DFT results

MgCN2 (P63/mmc), +2.25% shear strain between [1-100] and [11-20] by r2SCAN meta-GGA (remark: without LO-TO splitting) => maximum zone-center phonon frequency (no LO-TO splitting) 2317 cm^-1
PdAu3N (Pm-3m, No. 221) by SevenNet-l3i5 (machine-learned potential) => bulk modulus 200 GPa
AuInTe2 (P1, No. 1) by r2SCAN+D3(BJ) => enthalpy of formation -0.22 eV per atom
delafossite PtCoO2 by WC => Fermi-surface average of vF 6.064 10⁵ m/s
CsAgO2 (C2/c, No. 15) by DFT-LDA (remark: without LO-TO splitting) => maximum zone-center phonon frequency (no LO-TO splitting) 598 cm^-1
Hf3Ni (P4/mmm, No. 123) by rev-vdW-DF2 => near-Fermi-level density of states (DOS, window half-width ≈ 0.2 eV) 0.903 states/eV per atom, Fermi-surface average of vF 3.113 10⁵ m/s
BaZnInSn (R3m) by DFT (PBEsol) => calculated bandgap 0.00 eV
MgCu2GeSe3Te (Cm, No. 8), using the MgCu2SiSe3Te cell parameters by SevenNet-l3i5 (machine-learned potential) (remark: without LO-TO splitting) => maximum zone-center phonon frequency (no LO-TO splitting) 285 cm^-1
GaB2P2Sb (P3m1) by BEEF-vdW => CBM effective mass 0.24 m_e
Cs4AgAuPAs (Cm) by DSH => calculated bandgap 1.98 eV
Al2B4AsP5 (Cm, No. 8) by MS-PBEl (remark: doubtful: it includes the strain energy of another functional's geometry) => enthalpy of formation -0.25 eV per atom
Pb3CdSe2Te2 (R3m, No. 160) by DFT-LDA => volume per atom 36.0 A^3/atom